Simulation summary

| formula | space group | case | method | remark | ionization energy [eV] |
|---|---|---|---|---|---|
| monoclinic Cd1 Cl4 Mg1 | C2/m | sheet, 1 monolayer | PBE+D3 | - | 7.9 |
| In2GaAlN4 | P3m1 | (11-20) surface, 8.4 Å film | PBE | - | 5.3 |
| monoclinic Ge1 O4 Sn2 Zn1 | Pm | sheet, 1 monolayer | rVV10 | doubtful | 5.0 |
| Sb4SeTe5 | - | sheet | r²SCAN | - | 5.1 |
| rhombohedral Pb2 S1 Se1 | R-3m | (11-20) surface, 8.6 Å thick | HSE06 | - | 5.2 |
| Sc2O3 | C2/m | (100) surface, 5.6 Å film | PBEsol | - | 6.4 |
| rhombohedral Bi1 I6 Y1 | R3 | sheet, 1 monolayer | PBE+D3(BJ) | - | 6.5 |
| tetragonal silicon diselenide (SiSe2) | I-42d | (110) surface, 12.1 Å thick | PBE | - | 6.2 |